Computed values

r2SCAN meta-GGA predicts that non-polar orthorhombic (Pbcn) HfO2 with Al on 12.5% of the cation sites and compensating vacancies on 3.12% of the O sites, with the dopants filling adjacent cation planes in turn, normal to the polar phase's a axis (fully relaxed Hf28Al4O62 supercell) (remark: not checked against measurements) has a shortest pseudocubic lattice parameter of 4.869 Å, a median of the three pseudocubic lattice parameters of 5.174 Å and a longest pseudocubic lattice parameter of 5.654 Å.
DFT-LDA gives t-phase ZrO2 (space group P42/nmc) with 37.5 cation% Ce (zero external stress, random alloy modelled by one Zr20Ce12O64 SQS) a shortest pseudocubic lattice parameter of 5.158 Å, a median of the three pseudocubic lattice parameters of 5.161 Å and a longest pseudocubic lattice parameter of 5.188 Å.
DFT (PBEsol) gives the monoclinic P21/c phase of ZrO2 with 12.5% of its cations replaced by Si plane by plane in adjacent cation planes normal to a of the polar phase (fully relaxed Zr28Si4O64 supercell) (remark: not checked against measurements) a shortest pseudocubic lattice parameter of 5.100 Å, a median of the three pseudocubic lattice parameters of 5.136 Å and a longest pseudocubic lattice parameter of 5.300 Å.
r2SCAN meta-GGA gives Al/Sc co-doped ZrO2 (3.12/3.12 cat.%, antipolar o-phase, Pbca) with 1.56% of its O sites vacant for charge balance (zero external stress, random alloy modelled by one Zr30AlScO63 SQS) (remark: not checked against measurements) a shortest pseudocubic lattice parameter of 5.039 Å, a median of the three pseudocubic lattice parameters of 5.095 Å and a longest pseudocubic lattice parameter of 5.251 Å.
DFT-LDA gives ZrO2:Y,Nb (6.25 and 6.25 cat%, respectively) in the monoclinic P21/c phase (Zr28Y2Nb2O64 SQS supercell, one configuration, matched to the polar phase's (001) plane at -2% biaxial strain, own lowest-energy orientation) (remark: not checked against measurements) a shortest pseudocubic lattice parameter of 4.923 Å, a median of the three pseudocubic lattice parameters of 5.112 Å and a longest pseudocubic lattice parameter of 5.322 Å.
DFT (PBEsol) predicts that tetragonal (P42/nmc) HfO2 with Ti on 6.25% of the cation sites (clamped to the polar phase's (111) plane at -2% biaxial strain, in its own lowest orientation, one quasi-random Hf30Ti2O64 cell) (remark: not checked against measurements; the tetragonal cell is distorted, and is tetragonal only on average) has a shortest pseudocubic lattice parameter of 5.085 Å, a median of the three pseudocubic lattice parameters of 5.091 Å and a longest pseudocubic lattice parameter of 5.249 Å.
DFT-LDA predicts that ZrO2:Ge (6.25 cat%) in the monoclinic P21/c phase (Zr30Ge2O64 SQS supercell, one configuration, matched to the polar phase's (001) plane at 0% biaxial strain, own lowest-energy orientation) (remark: not checked against measurements) has a shortest pseudocubic lattice parameter of 4.998 Å, a median of the three pseudocubic lattice parameters of 5.225 Å and a longest pseudocubic lattice parameter of 5.228 Å.
DFT (PBEsol) gives monoclinic P21/c HfO2 with 6.25% cation-site In doping and 1.56% of O sites vacant for charge compensation (Hf30In2O63 SQS supercell, one configuration, matched to the polar phase's (111) plane at 0% biaxial strain, own lowest-energy orientation) (remark: not checked against measurements) a shortest pseudocubic lattice parameter of 5.055 Å, a median of the three pseudocubic lattice parameters of 5.165 Å and a longest pseudocubic lattice parameter of 5.390 Å.